Relaxed structures from a DFT study of these cases:
- an O vacancy with added H near the interface of amorphous Al2O3 on β-Ga2O3(-201)
- an O vacancy near the interface of amorphous Al2O3 on β-Ga2O3(-201)

They can include metastable forms and reference structures, such as a clean host or a free molecule. Learned potentials proposed many of the starting structures, and made any amorphous part.

A periodic cell (Al48Ga60O162), relaxed in r2SCAN:
270
Lattice="10.5862 0 0 0.3246 10.5813 0 0 0 25.3893" pbc="T T T"
Al 0.511 9.877 0.04
Ga 6.038 8.706 0.143
Ga 3.704 6.663 0.239
Ga 7.89 0.313 0.255
Ga 9.811 2.22 0.335
Ga 1.697 4.191 0.493
O 5.47 6.977 0.821
O 3.377 4.858 0.855
O 7.686 9.194 0.966
O 0.951 2.619 1.07
O 0.411 5.475 1.101
O 4.802 9.967 1.113
O 9.658 0.419 1.171
O 6.637 1.542 1.224
O 6.141 4.101 1.215
O 8.396 6.139 1.16
O 3.866 1.906 1.263
O 2.634 7.682 1.316
O 10.514 8.46 1.31
O 1.892 10.405 1.324
O 8.776 3.418 1.412
Ga 6.452 5.929 2.068
Ga 8.704 8.088 2.142
Ga 2.072 1.59 2.23
Ga 4.317 3.803 2.155
Ga 3.236 9.272 2.183
Ga 1.049 7.18 2.266
Ga 5.05 0.821 2.448
Ga 7.274 2.93 2.53
Ga 9.375 4.978 2.514
Ga 10.863 10.111 2.644
O 7.137 7.425 3.13
O 2.738 3.223 3.169
O 4.933 5.347 3.183
O 3.32 0.391 3.32
O 9.895 6.727 3.27
O 5.5 2.553 3.355
O 7.652 4.672 3.383
O 4.298 8.209 3.44
O 1.492 8.831 3.426
O 0.643 1.077 3.505
O 2.072 6.038 3.455
O 9.274 9.451 3.465
O 6.47 10.284 3.498
O 8.34 1.77 3.59
O 10.516 3.93 3.576
Ga 3.772 6.529 3.997
Ga 5.997 8.569 4.029
Ga 1.646 4.37 4.097
Ga 7.809 0.108 4.159
Ga 10.021 2.264 4.164
Ga 9.738 6.911 5.137
Ga 3.173 0.541 5.175
Ga 5.362 2.669 5.223
Ga 7.546 4.794 5.24
Ga 1.364 8.974 5.267
O 4.882 0.975 5.72
O 7.068 3.096 5.748
O 9.257 5.23 5.732
O 0.833 7.297 5.755
O 3.051 9.45 5.765
O 3.647 6.633 5.892
O 5.851 8.735 5.906
O 7.674 0.279 5.996
O 2.044 1.741 5.974
O 9.858 2.408 6.005
O 4.202 3.867 5.95
O 1.476 4.508 5.954
O 6.387 5.99 5.955
O 8.586 8.079 5.952
O 10.773 10.192 5.984
Ga 0.485 1.156 7.002
Ga 8.092 2.045 7.021
Ga 2.66 3.274 6.997
Ga 10.273 4.165 7
Ga 4.832 5.406 6.964
Ga 1.878 6.256 6.979
Ga 7.035 7.514 6.976
Ga 4.079 8.373 6.961
Ga 9.215 9.611 6.997
Ga 6.24 10.502 6.98
O 9.296 0.797 8.01
O 6.527 1.467 8.004
O 0.897 2.92 8.005
O 8.709 3.596 8.014
O 3.087 5.044 8.001
O 0.33 5.68 8.019
O 5.259 7.147 7.988
O 2.508 7.801 7.975
O 7.44 9.252 7.997
O 4.699 9.912 7.987
O 1.524 0.079 8.218
O 3.708 2.205 8.211
O 5.876 4.335 8.212
O 8.067 6.441 8.218
O 10.253 8.542 8.218
Ga 3.219 0.523 8.772
Ga 5.386 2.663 8.803
Ga 7.556 4.781 8.817
Ga 9.757 6.871 8.802
Ga 1.36 8.981 8.788
Ga 9.163 0.933 9.87
Ga 0.754 3.066 9.867
Ga 2.951 5.176 9.873
Ga 5.139 7.278 9.858
Ga 7.314 9.391 9.863
O 0.277 1.375 10.404
O 2.46 3.489 10.402
O 4.645 5.608 10.441
O 6.833 7.708 10.422
O 9.009 9.827 10.412
O 5.82 0.02 10.599
O 3.079 0.656 10.625
O 8 2.142 10.619
O 10.176 4.27 10.617
O 3.969 8.464 10.62
O 1.221 9.109 10.641
O 5.258 2.796 10.659
O 7.434 4.92 10.678
O 1.795 6.368 10.664
O 9.638 7.02 10.662
Ga 1.317 0.301 11.636
Ga 6.443 1.554 11.647
Ga 4.603 10.011 11.629
Ga 3.491 2.434 11.665
Ga 8.632 3.682 11.656
Ga 5.662 4.553 11.727
Ga 0.224 5.791 11.683
Ga 7.851 6.659 11.713
Ga 2.419 7.897 11.674
Ga 10.049 8.756 11.673
O 1.944 1.836 12.636
O 10.668 10.308 12.625
O 4.671 1.179 12.701
O 6.894 3.31 12.731
O 4.084 3.981 12.669
O 6.285 6.097 12.716
O 8.489 8.2 12.669
O 2.83 9.624 12.674
O 7.489 0.465 12.811
O 9.692 2.607 12.815
O 1.263 4.707 12.846
O 9.082 5.447 12.753
O 0.645 7.553 12.8
O 5.65 8.938 12.828
O 3.425 6.873 12.963
Ga 9.183 0.931 13.332
Ga 0.792 3.031 13.405
Ga 7.33 9.383 13.419
Ga 2.925 5.177 13.47
Ga 5.121 7.309 13.477
Al 2.731 9.732 14.449
Al 4.579 1.204 14.509
Al 6.849 3.359 14.542
Al 9.089 5.521 14.57
Al 0.516 7.645 14.622
O 6.213 1.737 14.931
O 4.39 10.139 14.936
O 8.51 3.906 15.017
O 1.24 0.271 15.12
O 10.713 5.975 15.131
O 9.042 1.016 15.16
O 0.709 2.995 15.233
O 5.62 4.522 15.178
O 2.106 8.246 15.194
O 2.825 5.058 15.277
O 7.959 6.7 15.293
O 5.301 7.393 15.33
O 7.224 9.514 15.259
O 3.45 2.303 15.359
O 9.933 8.774 15.404
Al 6.379 6.053 15.867
Al 7.214 0.708 16.088
Al 1.77 1.723 16.054
Al 3.995 3.893 16.072
Al 10.473 10.39 16.15
Al 9.566 2.756 16.179
Al 5.501 9.078 16.195
Al 8.404 8.291 16.392
Al 1.264 5.101 16.469
O 7.797 2.368 16.894
O 5.546 0.157 17.047
Al 2.261 8.326 17.014
O 0.089 1.41 17.056
O 10.358 4.122 17.249
O 8.674 10.322 17.232
O 3.887 9.049 17.287
O 2.58 4.159 17.443
O 6.847 5.311 17.379
O 1.426 6.765 17.351
O 6.758 8.177 17.369
O 0.972 9.499 17.459
O 2.513 1.05 17.597
O 5.033 3.533 17.604
O 9.252 7.18 17.687
Al 4.003 0.153 17.947
Al 6.869 3.444 18.024
Al 0.93 0.454 18.37
Al 8.154 5.941 18.359
Al 3.781 4.099 18.697
Al 0.24 7.261 18.677
Al 7.821 0.666 18.752
Al 10.022 3.795 18.978
O 8.299 4.284 19.009
O 6.523 1.912 19.092
O 9.041 1.972 19.146
Al 6.717 8.362 19.133
O 9.804 0.753 19.491
O 10.599 5.633 19.574
O 2.19 7.796 19.632
O 4.38 0.414 19.699
O 4.255 5.5 19.662
O 5.004 8.343 19.712
O 7.751 9.723 19.728
O 7.52 6.861 19.753
O 0.63 2.841 19.936
O 10.352 8.5 19.912
O 1.413 0.025 19.987
O 3.57 2.935 20.016
Al 3.726 7.128 20.09
Al 5.225 2.027 20.296
Al 1.348 8.962 20.805
Al 4.429 9.678 20.818
Al 2.065 3.093 20.88
Al 0.273 1.202 20.983
O 5.889 3.651 21.047
Al 9.106 9.339 20.955
Al 0.344 5.73 21.296
Al 5.081 5.228 21.361
Al 8.015 6.36 21.393
O 1.725 4.642 21.724
O 4.178 6.813 21.787
O 2.97 9.329 21.823
O 10.651 10.159 21.806
O 9.26 5.104 21.871
O 5.45 1.405 21.993
O 1.731 1.792 22.002
O 0.907 7.255 21.999
O 8.688 7.887 21.978
O 6.468 6.137 22.138
O 5.625 9.249 22.061
O 9.585 2.077 22.244
O 8.227 10.465 22.284
Al 6.554 10.58 22.733
Al 5.634 3.049 22.794
O 4.323 4.351 22.783
Al 5.535 7.588 22.838
Al 8.948 3.6 22.927
Al 9.412 0.461 23.155
Al 2.699 4.725 23.23
O 7.264 3.463 23.605
Al 3.142 9.344 23.599
Al 1.803 1.678 23.748
Al 1.007 7.305 23.736
Al 8.674 8.159 23.744
O 6.955 7.923 24.018
O 3.083 0.466 24.141
O 2.094 3.372 24.197
O 2.246 6.11 24.235
O 4.32 8.111 24.198
O 0.302 0.909 24.309
O 9.907 6.916 24.256
O 1.576 8.869 24.288
O 9.558 9.592 24.317
O 5.183 2.423 24.444
O 9.791 4.042 24.434
O 6.201 10.491 24.473
Al 4.493 0.925 25.181
Al 6.638 2.952 25.287
Al 9.595 5.559 25.336
